{"compound": "Au5Ag6Sn", "space_group": "Immm", "system": "(001) surface, 6.1 Å film", "method": "GGA-PBEsol", "surface energy [J/m2]": 1.2}
{"compound": "La₂Ni₄GeSb₃", "space_group": "P4̄m2", "method": "HSE", "density of states within about 0.4 eV of the Fermi level [states/eV per atom]": 0.391}